[r²SCAN] tetragonal RhZr2 (I4/mmm, tetragonal): L* value = 81, a* = 0.00, yellowness (b*) = 3, chroma C* = 3
[r²SCAN] rhombohedral FeCo2NiSe6 (R3, rhombohedral): average volume per atom = 17.1 A^3/atom